r2SCAN predicts that ordered Ag3In0.5Al0.5 in R-3, no. 148 has a theoretical band gap of 0.00 eV.

r2SCAN+SOC predicts that silicon replacing carbon (SiC) (next to 4 Mo and 2 W) in ordered W0.5Mo0.5C in Imm2, no. 44 (site fraction 1/16) has an electronic density of states near the Fermi level (within about 0.4 eV) of 0.207 states/eV per atom.

HLE16 gives the (010) surface of Cd3ZnS3Se in Cm (8.1 Å film) an ionisation energy of 7.55 eV.

HSE06 predicts that a (110)-oriented surface of Sc2Au3Ag in P4mm, no. 99 (9.9 Å thick layer) has a work function Φ of 4.20 eV.